Task: estimate the r²SCAN result for melt-quenched amorphous Ta$_{23.8}$Hf$_{3.9}$Sc$_{2.1}$O$_{70.3}$ (remark: a learned potential made the glass).
Answer: static k value 18.0